KCuS (space group Pnma, no. 62), (001) slab, 9.3 Å thick
functional: HISS
remark: doubtful: it includes the strain energy of another functional's geometry
surface energy per unit area: 0.39 J/m²

TiCrIrZn (space group F-43m, no. 216), (110) slab, 10.7 Å thick
functional: TM
remark: doubtful: it includes the strain energy of another functional's geometry
surface energy per unit area: 2.76 J/m²

ordered ZnSe₀.₄Te₀.₆ (space group Imm2, no. 44), (100) slab, 4.2 Å thick
functional: SevenNet-l3i5 (machine-learned potential)
surface energy per unit area: 0.19 J/m²

LaY2ScIn4 (space group R-3m), (10-10) surface, 7.6 Å film
functional: PET-OMAD-S (machine-learned potential)
surface energy per unit area: 0.97 J/m²

CoNbGe₂ (space group P4/nmm, no. 129), (101) slab, 13.5 Å thick
functional: r2SCAN+rVV10
surface energy per unit area: 2.09 J/m²

Ag2HgSiSe3Te (space group Cm), (010) surface, 12.5 Å film
functional: PBEsol
surface energy per unit area: 0.30 J/m²

NaCdAs (space group F-43m, no. 216), (110) slab, 9.2 Å thick
functional: SCAN+rVV10
remark: doubtful: it includes the strain energy of another functional's geometry
surface energy per unit area: 0.49 J/m²

Zn₂InAl₂ (space group I4/mmm, no. 139), (100) slab, 9.9 Å thick
functional: BEEF-vdW
surface energy per unit area: 0.80 J/m²

PdGa (space group P213), (001) surface, 12.2 Å film
functional: PBEsol
surface energy per unit area: 1.30 J/m²

InAl₃N₂As₂ (space group P3m1, no. 156), (11-20) slab, 5.5 Å thick
functional: HSE06
remark: doubtful: it includes the strain energy of another functional's geometry
surface energy per unit area: 0.61 J/m²

PrIrGe (space group Pnma, no. 62), (010) slab, 4.4 Å thick
functional: PBEsol
surface energy per unit area: 1.23 J/m²

Y₂NiZnO₆ (space group R-3, no. 148), (11-20) slab, 5.4 Å thick
functional: CHGNet 0.3.0 (machine-learned potential)
surface energy per unit area: 0.64 J/m²

CaSb (space group P63/mmc), (10-10) surface, 4.1 Å film
functional: HSE06
remark: doubtful: it includes the strain energy of another functional's geometry
surface energy per unit area: 0.56 J/m²

CsAuTeSe₂ (space group C2/c, no. 15), (001) slab, 10.9 Å thick
functional: PBEsol+D3
remark: doubtful: it includes the strain energy of another functional's geometry
surface energy per unit area: 0.27 J/m²

WCrFeAl (space group F-43m), (110) surface, 4.1 Å film
functional: HSEsol
remark: doubtful: it includes the strain energy of another functional's geometry
surface energy per unit area: 1.99 J/m²

CsVCl6 (space group F-43m), (110) surface, 14.2 Å film
functional: HSE06
surface energy per unit area: 0.03 J/m²

MgPbSnS₃ (space group P3m1, no. 156), (11-20) slab, 4.0 Å thick
functional: LDA
remark: doubtful: it includes the strain energy of another functional's geometry
surface energy per unit area: 0.35 J/m²

Co₃Pt₃Ni₂ (space group Immm, no. 71), (100) slab, 3.6 Å thick
functional: EAM (force field)
surface energy per unit area: 2.56 J/m²

Ti₃AgTe₆ (space group R-3, no. 148), (11-20) slab, 13.1 Å thick
functional: PET-OMAD-S (machine-learned potential)
surface energy per unit area: 0.45 J/m²

Ag3Al (space group P-6m2), (11-20) surface, 4.3 Å film
functional: AM05
remark: doubtful: it includes the strain energy of another functional's geometry
surface energy per unit area: 1.37 J/m²

Pt₇Cu₄ (space group P-1, no. 2), (010) slab, 13.8 Å thick
functional: PET-OMAD-S (machine-learned potential)
surface energy per unit area: 2.02 J/m²

Hg3SeTe2 (space group I-4m2), (100) surface, 9.1 Å film
functional: PBEsol+D3
remark: doubtful: it includes the strain energy of another functional's geometry
surface energy per unit area: 0.29 J/m²

Ga₂Al₃As₂Sb₃ (space group R3m, no. 160), (11-20) slab, 8.4 Å thick
functional: TPSS
remark: doubtful: it includes the strain energy of another functional's geometry
surface energy per unit area: 0.48 J/m²

Co₅Pt₆Ni (space group Immm, no. 71), (001) slab, 5.6 Å thick
functional: PBEsol
surface energy per unit area: 2.65 J/m²

Ca₈Mg₂In (space group Imm2, no. 44), (100) slab, 8.2 Å thick
functional: HSE03
remark: doubtful: it includes the strain energy of another functional's geometry
surface energy per unit area: 0.53 J/m²

CaPdIn₂ (space group Cmcm, no. 63), (001) slab, 15.5 Å thick
functional: vdW-DF3-opt1
remark: doubtful: it includes the strain energy of another functional's geometry
surface energy per unit area: 1.19 J/m²

CaCu₉Cd₂ (space group P4/mbm, no. 127), (100) slab, 8.3 Å thick
functional: r2SCAN+SOC
remark: doubtful: it includes the strain energy of another functional's geometry
surface energy per unit area: 1.43 J/m²

PtGe₂ (space group Pnnm, no. 58), (110) slab, 12.7 Å thick
functional: PBEsol
surface energy per unit area: 1.02 J/m²

CuIn₃ (space group P2₁/m, no. 11), (110) slab, 10.6 Å thick
functional: HSE06
remark: doubtful: it includes the strain energy of another functional's geometry
surface energy per unit area: 0.56 J/m²

TiMo8 (space group C2/m), (010) surface, 8.8 Å film
functional: PBEsol
surface energy per unit area: 3.06 J/m²

KOsF₆ (space group R-3, no. 148), (11-20) slab, 7.5 Å thick
functional: SevenNet-l3i5 (machine-learned potential)
remark: doubtful
surface energy per unit area: 0.13 J/m²

TiMo₃ (space group Cmmm, no. 65), (010) slab, 4.5 Å thick
functional: EAM (force field)
surface energy per unit area: 1.96 J/m²